DFT results

formula, space group, case, theory, average DOS within approximately ±0.4 eV of the Fermi level [states/eV per atom]
trigonal Ti6N, #162, "substitutional oxygen on the nitrogen site (ON), 1-in-4 replacement", GGA-PBEsol, 0.945
tetragonal molybdenum digermanide, -, "substitutional gold on the germanium site (AuGe), 1-in-18 replacement", r2SCAN-L, 0.384